Computed values

| formula | space group | functional | calculated E$_{gap}$ with SO coupling [eV] |
|---|---|---|---|
| K4LaPu3O12 | I4/mmm | r2SCAN meta-GGA | 0.19 |
| calcium indium tin telluride (CaIn$_2$SnTe$_4$) | P2/m | HSE06 hybrid DFT | 0.00 |
| yttrium magnesium platinum germanide (Y$_3$Mg$_3$PtGe$_2$) | P$\bar{6}$2m | r2SCAN meta-GGA | 0.00 |
| Pt$_2$Ga intermetallic | Fm$\bar{3}$m | r2SCAN meta-GGA | 0.00 |